Simulation summary

At the r²SCAN+rVV10 level, Co_3/SiO2(101) (α-cristobalite, 4.9 NH2 nm⁻²) (lowest heaped or upright form) (remark: the surface is metastable, as it has a lower form) shows a shortest Co-Co distance within the cluster of 2.25 Å, a shortest distance to a surface N atom of 1.99 Å, a net Bader charge on the cluster of -0.05 e, a net Hirshfeld spin moment on the cluster of 5.1 μB and an adhesion energy against the free cluster frozen in this shape (positive if bound) of 1.89 eV.